First-principles data

r2SCAN gives orthorhombic SrIn₂Sn₆ (Cmmm) a ⟨q_Bader⟩(Sr) of 1.24 e, a ⟨q_Bader⟩(In) of 0.20 e and a ⟨q_Bader⟩(Sn) of -0.27 e. r2SCAN gives monoclinic SrAgZnF₆ (C2/c) a ⟨q_Bader⟩(Ag) of 1.26 e, a ⟨q_Bader⟩(Sr) of 1.75 e, a ⟨q_Bader⟩(Zn) of 1.51 e and a ⟨q_Bader⟩(F) of -0.75 e. r2SCAN+rVV10 gives MnCr4Te8 (R-3m) a ⟨q_Bader⟩(Mn) of 0.98 e, a ⟨q_Bader⟩(Cr) of 0.97 e and a ⟨q_Bader⟩(Te) of -0.61 e. r2SCAN+rVV10 predicts that orthorhombic UGeTe₄ (Cmc2₁) has a ⟨q_Bader⟩(U) of 1.66 e, a ⟨q_Bader⟩(Ge) of 0.24 e and a ⟨q_Bader⟩(Te) of -0.47 e. r2SCAN gives tetragonal MgPdAg₂ (P4/mmm) a ⟨q_Bader⟩(Mg) of 1.58 e, a ⟨q_Bader⟩(Pd) of -0.79 e and a ⟨q_Bader⟩(Ag) of -0.40 e. r2SCAN+rVV10 gives hexagonal Y₆RhAs₂ (P6̄2m) a ⟨q_Bader⟩(Y) of 1.26 e, a ⟨q_Bader⟩(Rh) of -3.25 e and a ⟨q_Bader⟩(As) of -2.16 e. r2SCAN gives rhombohedral LaAg₃F₁₂ (R3̄c) a ⟨q_Bader⟩(Ag) of 1.53 e, a ⟨q_Bader⟩(La) of 2.44 e and a ⟨q_Bader⟩(F) of -0.59 e. r2SCAN predicts that trigonal HfZr₃C₂Se₂ (P3m1) has a ⟨q_Bader⟩(Hf) of 1.84 e, a ⟨q_Bader⟩(Zr) of 1.75 e, a ⟨q_Bader⟩(C) of -2.24 e and a ⟨q_Bader⟩(Se) of -1.31 e. r2SCAN+rVV10 predicts that AgNp2I8 (C2/m) has a ⟨q_Bader⟩(Ag) of 0.42 e, a ⟨q_Bader⟩(Np) of 1.82 e and a ⟨q_Bader⟩(I) of -0.51 e. r2SCAN+rVV10 predicts that rhombohedral Rb₃Sc₃ZrSe₈ (R3̄m) has a ⟨q_Bader⟩(Rb) of 0.80 e, a ⟨q_Bader⟩(Sc) of 1.82 e, a ⟨q_Bader⟩(Zr) of 2.09 e and a ⟨q_Bader⟩(Se) of -1.24 e. r2SCAN predicts that hexagonal Cr₂CAs (P6₃/mmc) has a ⟨q_Bader⟩(Cr) of 1.17 e, a ⟨q_Bader⟩(C) of -1.56 e and a ⟨q_Bader⟩(As) of -0.79 e. r2SCAN gives cubic IrPdZnGa (F4̄3m) a ⟨q_Bader⟩(Ir) of -0.96 e, a ⟨q_Bader⟩(Pd) of -0.38 e, a ⟨q_Bader⟩(Zn) of 0.59 e and a ⟨q_Bader⟩(Ga) of 0.75 e. r2SCAN gives orthorhombic HfNb₁₁ (Cmmm) a ⟨q_Bader⟩(Hf) of 0.73 e and a ⟨q_Bader⟩(Nb) of -0.07 e. r2SCAN predicts that tetragonal Mg₂RhZn₆ (P4₂/mnm) has a ⟨q_Bader⟩(Mg) of 1.59 e, a ⟨q_Bader⟩(Rh) of -1.27 e and a ⟨q_Bader⟩(Zn) of -0.32 e. r2SCAN predicts that Ti4InGeC2 (P-6m2) has a ⟨q_Bader⟩(Ti) of 1.51 e, a ⟨q_Bader⟩(In) of -0.83 e, a ⟨q_Bader⟩(Ge) of -1.02 e and a ⟨q_Bader⟩(C) of -2.09 e. r2SCAN gives tetragonal BeGaAlSe₄ (I4̄) a ⟨q_Bader⟩(Be) of 1.63 e, a ⟨q_Bader⟩(Ga) of 1.10 e, a ⟨q_Bader⟩(Al) of 2.22 e and a ⟨q_Bader⟩(Se) of -1.24 e. r2SCAN predicts that rhombohedral Ta₂Co₃Zn₂ (R3̄m) has a ⟨q_Bader⟩(Ta) of 1.17 e, a ⟨q_Bader⟩(Co) of -0.78 e and a ⟨q_Bader⟩(Zn) of -0.01 e. r2SCAN predicts that orthorhombic Pd₁₄CuGa (Amm2) has a ⟨q_Bader⟩(Pd) of -0.07 e, a ⟨q_Bader⟩(Cu) of 0.27 e and a ⟨q_Bader⟩(Ga) of 0.69 e. r2SCAN predicts that trigonal SrRhAsO₆ (P312) has a ⟨q_Bader⟩(Sr) of 1.72 e, a ⟨q_Bader⟩(Rh) of 1.84 e, a ⟨q_Bader⟩(As) of 2.84 e and a ⟨q_Bader⟩(O) of -1.07 e. r2SCAN predicts that CaLa3Sn2 (Ibam) has a ⟨q_Bader⟩(Ca) of 1.20 e, a ⟨q_Bader⟩(La) of 1.03 e and a ⟨q_Bader⟩(Sn) of -2.15 e. r2SCAN predicts that rhombohedral HfNi₄Al₃ (R3̄m) has a ⟨q_Bader⟩(Hf) of 1.53 e, a ⟨q_Bader⟩(Ni) of -1.63 e and a ⟨q_Bader⟩(Al) of 1.66 e. r2SCAN predicts that ZrSnTe (I4/mmm) has a ⟨q_Bader⟩(Zr) of 1.55 e, a ⟨q_Bader⟩(Sn) of -0.56 e and a ⟨q_Bader⟩(Te) of -0.99 e. r2SCAN predicts that monoclinic Zn₂InTeO₆ (C2/c) has a ⟨q_Bader⟩(Zn) of 1.34 e, a ⟨q_Bader⟩(In) of 1.96 e, a ⟨q_Bader⟩(Te) of 2.81 e and a ⟨q_Bader⟩(O) of -1.24 e. r2SCAN+rVV10 gives P4N3Cl11 (R3) a ⟨q_Bader⟩(P) of 3.20 e, a ⟨q_Bader⟩(N) of -2.12 e and a ⟨q_Bader⟩(Cl) of -0.58 e.